{"formula": "reactant complex of the gas-phase ligand exchange SiH3N(CH3)2 + Al(C2H5)3 → SiH3CH2CH3 + Al(N(CH3)2)(C2H5)2", "case": "S = 0", "xc": "ωB97X-D3(BJ)", "entropy change from the isolated reactants at 298 K and 1 bar [J/(mol K)]": -205.5, "sum of Hirshfeld charges on the atoms of the first reactant [e]": 0.30}
{"formula": "H-terminated Si(001)-2×1 (except at the reaction site)", "case": "reaction InCl3(g) → InCl2* + Cl* (dissociative adsorption) at the two atoms of one dimer (bare Si and bare Si), 2.36 nm² supercell", "xc": "r²SCAN+rVV10", "remark": "not checked against measurements", "E_rxn of the product vs. separated reactants [eV]": -3.11}
{"formula": "single Ni atom on suspended single-layer GaS with one V_S in the top face", "xc": "HSE06+rVV10 on r²SCAN+rVV10 geometries", "remark": "not checked against measurements; a trap on the path costs more to leave; from below, a trap on the path costs more to leave", "penetration barrier from above, relative to the landing site [eV]": 1.66, "crossing barrier from the lower face to the upper face, with the landed adatom as initial state [eV]": 0.47}
{"formula": "Cu", "sg": "Fm-3m", "case": "unsupported nanowire of diameter 1.35 nm with its axis along [100], made, 45 atoms/cell", "xc": "PBEsol on rescaled r²SCAN geometries", "remark": "this method missed its lab check on elements' work functions", "workfunction ϕ [eV]": 4.45}
{"formula": "monoclinic HfO2, space group P21/c, doped with yttrium (12.5% of cation sites) and containing 3.12% compensating oxygen vacancies", "case": "relaxed lattice parameters and positions (zero stress), one Hf28Y4O62 SQS, no configurational averaging", "xc": "DFT (r2SCAN)", "remark": "not checked against measurements", "energy referenced to the polar Pca21 structure [meV per formula unit]": -35.2}
{"formula": "Mg and Zr co-doped wurtzite AlN (8.33% and 8.33% of cation sites, respectively)", "case": "relaxed lattice parameters and positions (zero stress), one Al40Mg4Zr4N48 SQS, no configurational averaging", "xc": "hybrid DFT (HSE06)", "stiffened longitudinal acoustic velocity along c [km s⁻¹]": 9.81}
{"formula": "BPSG dielectric containing three boron and two phosphorus atoms per 14 silicon atoms (represented by Si28B6P4O75)", "case": "one He atom, at the bottleneck of one simulation cell, in a ring of 4 Si, 1 B, 2 P and 7 O atoms, centered 2.03 Å from the nearest atom of the unperturbed glass, shortest contact He–O 2.33 Å", "xc": "transition-state theory on r²SCAN+rVV10", "remark": "not checked against measurements; the glass is a bond-switching model; uncertain by an order of magnitude or more; a real film may be far more permeable", "base-10 logarithm of the gas permeability of that cell in mol/(m·s·Pa) at 25 °C in the dilute limit": -19.5, "base-10 logarithm of the gas permeability of that cell in mol/(m·s·Pa) at 200 °C in the dilute limit": -17.2, "base-10 logarithm of the gas permeability of that cell in mol/(m·s·Pa) at 400 °C in the dilute limit": -16.0, "base-10 logarithm of the gas permeability of that cell in mol/(m·s·Pa) at 900 °C in the dilute limit": -14.8}
{"formula": "2H-MoSe2 (P63/mmc) with As on 1% of the Se sites (3.2×10²⁰ cm⁻³)", "case": "bulk layered crystal, periodic array of neutral dopants, at the undoped r2SCAN+rVV10 lattice, no spin-orbit coupling", "xc": "TASK on r²SCAN+rVV10 geometries", "remark": "not checked against measurements", "cell volume times rms matrix element of the dopant potential between valence states separated by 0.44 Å⁻¹ and lying 0.25 eV from the band edge [eV Å³]": 140}
{"formula": "amorphous Ta2O5 with 4.7 OH per nm²", "case": "reaction [C4H9S]* + Ru(EtCp)2 → EtCp* + [C4H9S]Ru(EtCp) (Ru(EtCp)2 = bis(ethylcyclopentadienyl)ruthenium) at a full inhibitor layer of butanethiol (bound by BuSH + OH* → C4H9S* + H2O; 3.1 per nm²), less one molecule per cell,, 1.27 nm² cell", "xc": "rev-vdW-DF2//r²SCAN+rVV10", "remark": "not checked against measurements; from a constrained structure, not a true saddle; one patch of a glass that a learned potential made; the products lie above the transition state; the slab has a lower form", "transition-state energy referenced to the reactants at infinite separation [eV]": 1.12}
{"formula": "surface decomposition of AlH(CH3)2I* to Al(CH3)2I* + H* on the Al termination of θ-CuAl2(001)", "xc": "optB88-vdW//rev-vdW-DF2", "remark": "the same calculation in rev-vdW-DF2 missed its lab check", "Ea from the adsorbed reactant [eV]": 0.41}
{"formula": "gaseous BrO2", "case": "name: bromine dioxide", "xc": "ωB97M-V//ωB97X-D3(BJ)", "ΔE for anion relaxation from the neutral equilibrium structure [eV]": -0.26}
{"formula": "zincite (ZnO)", "case": "Au_Zn, charge 0, spin 1/2, about Cs symmetry, nucleus: Au with 3 O at 2.04 to 2.25 Å, part of the defect and with the most spin", "xc": "r²SCAN on HSE06 geometries", "N↑ − N↓ in the atom's Voronoi cell [electrons]": 0.412}